{"formula": "ZrV0.75Mn0.25P", "sg": "Pnma", "case": "statistically disordered mixed crystal", "xc": "r²SCAN", "mixing enthalpy ΔH_mix [meV atom⁻¹]": 15.5, "Ω (regular solution model) [eV per shared site]": 0.248, "total spin moment per atom [μB/atom]": 0.20, "mass per unit volume [g/cm3]": 6.29, "relative volume of mixing ΔV_mix/V_Vegard [%]": 1.0}
{"formula": "Mg(V0.25Cr0.75)2O4", "sg": "Fd-3m", "case": "statistically disordered mixed crystal", "xc": "r²SCAN+U", "mixing enthalpy ΔH_mix [meV atom⁻¹]": 4.0, "Ω (regular solution model) [eV per shared site]": 0.075, "mass per unit volume [g/cm3]": 4.35, "relative volume of mixing ΔV_mix/V_Vegard [%]": 0.1}